1. VTiCrS4 in No. 8: DFT (r2SCAN) 46 component of the elastic stiffness tensor in Voigt notation 7.6 GPa
2. Mg5CaP4 in No. 164: DFT (r2SCAN) 11 component of the elastic stiffness tensor in Voigt notation 123 GPa, 12 component of the elastic stiffness tensor in Voigt notation 51.0 GPa, 13 component of the elastic stiffness tensor in Voigt notation 29.9 GPa, 33 component of the elastic stiffness tensor in Voigt notation 109 GPa, 44 component of the elastic stiffness tensor in Voigt notation 38.5 GPa, 14 component of the elastic stiffness tensor in Voigt notation -13.2 GPa
3. TiCl3 in No. 15: r2SCAN+U+rVV10 46 component of the elastic stiffness tensor in Voigt notation -1.2 GPa
4. Y2BiGaS6 in P21/m: r2SCAN+rVV10 44 component of the elastic stiffness tensor in Voigt notation 28.8 GPa, 55 component of the elastic stiffness tensor in Voigt notation 11.5 GPa, 66 component of the elastic stiffness tensor in Voigt notation 11.0 GPa, 15 component of the elastic stiffness tensor in Voigt notation 3.0 GPa, 25 component of the elastic stiffness tensor in Voigt notation -1.9 GPa, 35 component of the elastic stiffness tensor in Voigt notation -3.2 GPa
5. C4H10CuN2O4 in C2/m: r2SCAN+rVV10 11 component of the elastic stiffness tensor in Voigt notation 66.0 GPa, 12 component of the elastic stiffness tensor in Voigt notation 9.6 GPa, 13 component of the elastic stiffness tensor in Voigt notation 26.8 GPa, 22 component of the elastic stiffness tensor in Voigt notation 51.9 GPa, 23 component of the elastic stiffness tensor in Voigt notation 13.5 GPa, 33 component of the elastic stiffness tensor in Voigt notation 73.9 GPa
6. Al2CaBa2Ge2 in No. 71: DFT (r2SCAN) 44 component of the elastic stiffness tensor in Voigt notation 13.6 GPa, 55 component of the elastic stiffness tensor in Voigt notation 16.9 GPa, 66 component of the elastic stiffness tensor in Voigt notation 31.0 GPa
7. GaInBa2N in No. 11: r2SCAN+rVV10 46 component of the elastic stiffness tensor in Voigt notation -0.7 GPa
8. Sc6C2ON2 in C2/m: DFT (r2SCAN) 11 component of the elastic stiffness tensor in Voigt notation 338 GPa, 12 component of the elastic stiffness tensor in Voigt notation 66.3 GPa, 13 component of the elastic stiffness tensor in Voigt notation 76.2 GPa, 22 component of the elastic stiffness tensor in Voigt notation 313 GPa, 23 component of the elastic stiffness tensor in Voigt notation 60.8 GPa, 33 component of the elastic stiffness tensor in Voigt notation 332 GPa
9. C12H20Cl8N2Ni3O2 in No. 2: r2SCAN+rVV10 24 component of the elastic stiffness tensor in Voigt notation 1.1 GPa, 25 component of the elastic stiffness tensor in Voigt notation -0.3 GPa, 26 component of the elastic stiffness tensor in Voigt notation -2.9 GPa, 34 component of the elastic stiffness tensor in Voigt notation 1.3 GPa, 35 component of the elastic stiffness tensor in Voigt notation -1.4 GPa, 36 component of the elastic stiffness tensor in Voigt notation -0.3 GPa
10. Th3Bi4 in I-43d: r2SCAN+rVV10 11 component of the elastic stiffness tensor in Voigt notation 140 GPa, 12 component of the elastic stiffness tensor in Voigt notation 45.3 GPa, 44 component of the elastic stiffness tensor in Voigt notation 37.6 GPa
11. RbVP2O7 in P21/c: r2SCAN+U 46 component of the elastic stiffness tensor in Voigt notation -0.3 GPa
12. Ca5CoO6 in C2/m: r2SCAN+U 11 component of the elastic stiffness tensor in Voigt notation 229 GPa, 12 component of the elastic stiffness tensor in Voigt notation 75.3 GPa, 13 component of the elastic stiffness tensor in Voigt notation 71.7 GPa, 22 component of the elastic stiffness tensor in Voigt notation 224 GPa, 23 component of the elastic stiffness tensor in Voigt notation 74.0 GPa, 33 component of the elastic stiffness tensor in Voigt notation 229 GPa